Computed values

Q: What does r2SCAN meta-GGA give for monoclinic Co3RhPt2Al8 (Cm, #8)?
A: The DOS near EF (about ±0.4 eV) is 0.370 states/eV per atom and the E_mix (ref. Co2PtAl4 and Rh2PtAl4, both R-3m) is 4.266 meV per atom.

Q: What does r2SCAN-L give for Cu substituting for Au (next to 11 Au and 1 Ir) in IrAu8 (I4/mmm) (12.5% Cu)?
A: The DOS near EF (about ±0.4 eV) is 0.531 states/eV per atom.

Task: estimate the r2SCAN meta-GGA result for a neutral boron-site vacancy in cubic BaYB12 (Fm-3m, #225) (calculated in a cell of 56 atoms).
Answer: DOS near EF (about ±0.4 eV) 0.094 states/eV per atom

Q: What does WC give for a boron-for-carbon substitution in tetragonal CaFeCoC2 (I-4m2, #119) (doped with 10% boron)?
A: The DOS near EF (about ±0.4 eV) is 0.407 states/eV per atom.

Q: What does HSE06 hybrid DFT give for a neutral In-on-Yb antisite in YbCu4In (F-43m) (24-atom cell)?
A: The DOS near EF (about ±0.4 eV) is 0.364 states/eV per atom.

Task: estimate the DFT-LDA result for monoclinic MgZr3Ni8 (Cm, #8).
Answer: DOS near EF (about ±0.4 eV) 0.809 states/eV per atom

Task: estimate the r2SCAN meta-GGA result for Pd2Pb (Pnma).
Answer: DOS near EF (about ±0.4 eV) 0.392 states/eV per atom

Task: estimate the DFT-LDA result for trigonal La3PdSn3Ge2 (P31m, #157).
Answer: DOS near EF (about ±0.4 eV) 0.628 states/eV per atom

Q: What does r2SCAN meta-GGA give for a hafnium-for-titanium substitution in cubic TiMnCoPt (F-43m, #216) (1 of 8 replaced)?
A: The DOS near EF (about ±0.4 eV) is 0.456 states/eV per atom, the spin polarisation near the Fermi level is 47.31 %, the total magnetization of the cell is 47.31 Bohr magnetons and the maximum spin magnetic moment on a single atom is 3.890 Bohr magnetons.

Q: What does r2SCAN meta-GGA give for tetragonal Nb14WMn (P4/mmm, #123)?
A: The DOS near EF (about ±0.4 eV) is 1.169 states/eV per atom.

Q: What does GAM give for a palladium-for-nickel substitution in rhombohedral LaNiO3 (1 of 8 replaced)?
A: The DOS near EF (about ±0.4 eV) is 0.430 states/eV per atom.

Task: estimate the HSE06+D3(BJ) result for an antimony-for-tellurium substitution in monoclinic ordered PtSe1.5Te0.5 (Pm, #6) (1 of 4 replaced).
Answer: DOS near EF (about ±0.4 eV) 0.158 states/eV per atom

Q: What does r2SCAN meta-GGA give for a molybdenum-for-chromium substitution in cubic CrRh3 (Pm-3m, #221) (1 of 8 replaced)?
A: The DOS near EF (about ±0.4 eV) is 0.988 states/eV per atom, the spin polarisation near the Fermi level is 26.83 %, the total magnetization of the cell is 12.11 Bohr magnetons and the maximum spin magnetic moment on a single atom is 2.851 Bohr magnetons.

Task: estimate the r2SCAN+SOC result for anti-NiAs-type NbN.
Answer: DOS near EF (about ±0.4 eV) 0.194 states/eV per atom

Task: estimate the r2SCAN meta-GGA result for tetragonal YScRhPt (P4mm, #99).
Answer: DOS near EF (about ±0.4 eV) 0.521 states/eV per atom

Task: estimate the HSE06+D3(BJ) result for monoclinic TaSn2S3TeSe2 (Cm, #8) (remark: doubtful: the average over energy may be far from the value at the Fermi level itself, and can even change the other way).
Answer: DOS near EF (about ±0.4 eV) 0.215 states/eV per atom